DFT results

HSE06 hybrid DFT predicts that Tb_Sr in Ba6SrZr(BO3)6 (R-3) (remark: further charges may be stable; 4f levels left out) has a trap level Et − Ev (+/0) of 5.14 eV and a trap depth Ec − Et (+/0) of 0.74 eV.
HSE06 hybrid DFT predicts that P on S's site in 3R-WS2 (R3m) (site 3a at 0 0 0.42) has a trap level Et − Ev (0/-) of 0.09 eV and a trap depth Ec − Et (0/-) of 1.51 eV.
r2SCAN with HSE06 band edges predicts that v_O in Ge(SO3)2 (P21/c) (site 4e at 0.28 0.17 0.97) has a ZPL of the conduction-band-to-defect transition (initial charge state +1) of 2.82 eV, a dFC (electron capture, initial charge state +1) of 1.35 eV, a mean phonon energy of the q → q − 1 electron-capture transition with q = +1 of 69 meV, a classical electron capture barrier for charge state +1 of 0.40 eV, an emission peak energy for radiative electron capture in charge state +1 of 1.47 eV and a spectral width of the emission at room temperature (e⁻ capture, initial q = +1) of 0.77 eV.
r2SCAN+rVV10 with HSE06 band edges predicts that interstitial As in α-As2Te3 (C2/m) (in the growth that favours it most) (remark: further charges may be stable; From another starting structure this defect rearranged the whole cell, so a lower form exists, its energies are upper limits, and its levels may be wrong) has an E_form at the VBM (q = +3) of 0.51 eV, an E_form at the VBM (q = +2) of 1.03 eV and an E_form at the VBM (q = +1) of 1.39 eV.
r2SCAN meta-GGA gives the (0001) surface plane of Mn2GeC (P63/mmc) (top layer Mn, then C and, on the other side, top layer Ge, then Mn) a surface energy averaged over both terminations of 1.75 J m⁻² and a mean direction-averaged surface stress (tensile positive) of 0.1 N/m.
r2SCAN meta-GGA gives the (101) surface plane of Ba4Zr3TiO12 (P4/mmm) (top layer a half layer of BaO, then TiO2, from the bulk band edges) an ionisation energy of 5.51 eV.
r2SCAN meta-GGA predicts that the (011) surface plane of TiV15O24 (P1) (top layer 4 O, then 4 V, 4 O, 4 V, 4 O, 4 O and 4 V) has an electron work function of 3.81 eV.
HSE06 hybrid DFT predicts that the (100) surface plane of PbSnTe2 (P4/mmm) (top layer a half layer of SnTe, then PbTe, from the bulk band edges) has a conduction band minimum below the vacuum level of 3.94 eV.
r2SCAN+U+rVV10 gives Ca2FeO3Br (P4/nmm) an E_exf per unit area of 18.4 meV/Å², an exfoliation energy per atom of 19 meV atom⁻¹, a monolayer ionization potential of 6.66 eV and an electron affinity of the monolayer of 3.84 eV.
r2SCAN+rVV10 predicts that SrSnF4 (P4/nmm) has an energy above the convex hull of 15 meV atom⁻¹, an E_coh per atom of 4.85 eV atom⁻¹, a calculated density of 5.10 g/cm3 and a SOC-corrected formation energy of -3.353 eV atom⁻¹.
HSE06 hybrid DFT predicts that the Mg_Ga-As_N associate in wurtzite GaN (remark: As_N–Mg_Ga can rearrange into a lower defect; shallow levels aren't counted) has a lowest stable net charge of -1 e.
r2SCAN with HSE06 band edges gives v_Cd in CdSbS2Cl (Pnma) (in the growth that favours it most) an E_form at the VBM (q = +2) of -0.01 eV and an E_form at the VBM (q = -2) of 2.89 eV.
r2SCAN meta-GGA predicts that the (001) surface plane of Pd5CdP (P4/mmm) (top layer 2 Pd, then P) has an electron work function of 5.01 eV.
DD-RSH-CAM gives v_S in HgCd2SeS2 (Cmc21) (remark: further charges may be stable) a trap level Et − Ev (2+/0) of 1.18 eV and a trap depth Ec − Et (2+/0) of 0.62 eV.
r2SCAN meta-GGA gives the (10-10) surface plane of β-NaCaAlF6 (top layer F, then F, F and Na and, on the other side, top layer F, then F, F and NaCaAl) a surface energy averaged over both terminations of 0.76 J m⁻², an occupied surface-state energy relative to the VBM of 1.42 eV and a mean direction-averaged surface stress (tensile positive) of 0.2 N/m.
r2SCAN with HSE06 band edges predicts that N_S in PrHo3S6 (P21/m) (site 2e at 0.39 0.25 0.56, in the growth that favours it most) (remark: further charges may be stable) has a formation energy ΔEf with the Fermi level at the center of the bandgap of 1.48 eV.
r2SCAN with HSE06 band edges predicts that O_i in orthorhombic ZnTa2O6 (remark: further charges may be stable) has a trap level Et − Ev (0/2-) of 2.78 eV and a trap depth Ec − Et (0/2-) of 1.87 eV.
r2SCAN meta-GGA predicts that the La_Hf-F_O associate in HfZrO4 (Pc) (an ordered alloy) has an E_rel (lowest found at r = 3.55 Å, q = 0, zero at the nearest pair) of 0.14 eV, an E_rel (lowest found at r = 3.74 Å, q = 0, zero at the nearest pair) of 0.15 eV, an E_rel (lowest found at r = 4.45 Å, q = 0, zero at the nearest pair) of 0.14 eV, an E_rel (lowest found at r = 4.74 Å, q = 0, zero at the nearest pair) of 0.12 eV, an E_rel (lowest found at r = 4.77 Å, q = 0, zero at the nearest pair) of 0.20 eV and an E_rel (lowest found at r = 4.81 Å, q = 0, zero at the nearest pair) of 0.11 eV.
r2SCAN meta-GGA predicts that the (111) surface of Ti6Co16Si7 (Fm-3m) (ending in Co over 3 Si, Co, 3 Co, 3 Ti, 3 Co and CoSi4 and, on the other side, ending in 3 Co over 3 Ti, 3 Co and Co) has a surface energy averaged over both terminations of 2.36 J m⁻² and a mean direction-averaged surface stress (tensile positive) of 1.3 N/m.
r2SCAN+rVV10 with HSE06 band edges gives a native vanadium interstitial in α-V2O5 (Pmmn) (remark: further charges may be stable) a N_unpaired (q = +5) of 0.00, a N_unpaired (q = +3) of 2 and a N_unpaired (q = +2) of 3.
r2SCAN+rVV10 predicts that the (10-10) surface plane of Na3InCl6 (P-31c) (top layer a half layer of Na, then 2 Cl) has an occupied surface-state energy relative to the VBM of 0.10 eV and a half the trace of the surface stress tensor (tensile positive) of -0.1 N/m.
r2SCAN meta-GGA predicts that the (110) surface plane of Sc2GeO5 (C2/c) (top layer O, then Ge, from the bulk band edges) has an ionisation energy of 7.98 eV.
r2SCAN meta-GGA gives the (110) surface plane of chalcopyrite ZnSiAs2 (top layer ZnSiAs2, then ZnSiAs2) a surface formation energy of 0.77 J m⁻².
r2SCAN meta-GGA gives the (101) surface of SrCu2O3 (Cmmm) (ending in SrCu2O3 over SrCu2O3) an occupied surface-state energy relative to the VBM of 0.14 eV, a bulk CBM minus lowest unoccupied surface-state energy of 0.52 eV and a half the trace of the surface stress tensor (tensile positive) of 0.9 N/m.